Simulation summary

Mo₁₀Ge₃Si₃ [#42], ε_[100] = -0.8%, uniaxial by MACE-MPA-0 (machine-learned potential) -> volume per atom 14.5 Å³ per atom